Task: estimate the r2SCAN meta-GGA result for alpha-BiB3O6 (space group C2).
Answer: theoretical density 4.93 g/cm³, energy above the convex hull of competing phases 12 meV atom⁻¹ and cohesive energy per atom 6.09 eV atom⁻¹
Experiment gives it a density of 5.033 g/cm³ (α, single crystal).

Task: estimate the r2SCAN meta-GGA result for Cd₂SiO₄ (space group Fddd).
Answer: ΔEf -2.07 eV atom⁻¹

Q: What does r2SCAN meta-GGA give for Ra₃Ac₄O₉ (space group R3)?
A: The theoretical density is 8.15 g/cm³ and the cohesive energy per atom is 5.90 eV atom⁻¹.

Q: What does r2SCAN meta-GGA give for Bi(IO₃)₂Cl (space group C2)?
A: The electron density-of-states effective mass is 5.01 m_e, the electron effective mass in the lightest direction is 0.71 m_e, the effective electron mass mn* in the direction of largest mass is 2.01 m_e, the energy of the next band above the CBM at the same k-point, relative to the CBM is 0.76 eV, the hole density-of-states effective mass is 1.04 m_e and the smallest principal effective mass of holes is 0.86 m_e.

Task: estimate the r2SCAN+D4 result for AgBiSbTe4 (space group R3m).
Answer: theoretical density 7.33 g/cm³ and DOS at the Fermi level 0.49 per eV per atom

Q: What does VASP (PBEsol with hybrid band edges) give for a solid solution of 10% Ge in Si grown at 700 °C and containing 10^19.15 Ga dopant atoms per cm³?
A: The log₁₀ of the hole density in cm⁻³ is 19.15, the log₁₀ of the concentration of compensating charges in cm⁻³ is 13.1 and the μ − μ_sat is 0.0154 eV.

Q: What does RPBE give for a (011) slab of LaThNi₂Cu₂ (space group Imm2)?
A: The RPBE activation energy for NH₃ dissociation from the gas phase is 0.27 eV, the dissociation barrier of adsorbed NH₃ (RPBE) is 0.81 eV, the RPBE transition-state energy for NH₃ dissociation is 0.27 eV, the RPBE molecular adsorption energy of NH₃ is -0.54 eV and the RPBE energy of NH₃ fragments coadsorbed on neighboring sites is -1.15 eV.

Q: What does HSE06 hybrid DFT give for Ca₂HgBr₆ (space group R3̄)?
A: The computed Eg is 3.40 eV.

Q: What does r2SCAN meta-GGA give for LaOI (space group P4/nmm)?
A: The ε∞ (r2SCAN) is 4.43.

Q: What does r2SCAN+rVV10 give for RbSiHS (space group P2₁/m)?
A: The magnetic moment is 0.00 μ_B/atom.

Task: estimate the DFT (PBEsol) result for A15 Mo3Sn (space group Pm-3n).
Answer: ΔEf 0.02 eV atom⁻¹

Task: estimate the DFT (PBE) result for a (111) slab of ZrW (space group Pm3̄m).
Answer: surface energy σ 2.04 J m⁻²

Task: estimate the r2SCAN meta-GGA result for PdAc₂O₄ (space group I4/mmm).
Answer: theoretical density 9.15 g/cm³, energy above the convex hull of competing phases 40 meV atom⁻¹, cohesive energy per atom 5.98 eV atom⁻¹ and DOS at the Fermi level 0.39 per eV per atom

Q: What does HSE (32% exact exchange) with Kumagai-Oba charge correction give for tin-doped Al₂₈Ga₂₀N₄₈ subjected to +2% strain?
A: The energy depth of the (+/−) defect level is 0.214 eV, the correlation energy U of the defect center is -0.195 eV and the optical ionization energy is 1.66 eV.

Task: estimate the r2SCAN+rVV10 result for the (001) surface of Hf2Te (space group C2/m).
Answer: surface energy σ 0.81 J m⁻²

Q: What does r2SCAN meta-GGA give for Tb₂Ni₂Ir₂As₃ (space group I4̄m2)?
A: The atomic volume is 17.3 A^3/atom.